crystal; theory; remark; bond dissociation energy (BDE) at 0 K [eV]
gas-phase dissociation MoCp(CO)(NO) → Mo(CO)(NO) + Cp; B2GP-PLYP-D3(BJ)//ωB97X-D3(BJ); "not checked against measurements; the double hybrid and the other functionals disagree; a ground state's spin is unsure; spin-contaminated"; 5.63